Calculated properties

Sn3PtS8 in R-3m, +1.6% biaxial strain in the (0001) plane; vdW-DF; lowest ω_opt(Γ) (< 0 if imaginary) 65.41 cm-1
aluminium arsenate in I-4; GW (G0W0@PBE); calculated direct band gap 7.698 eV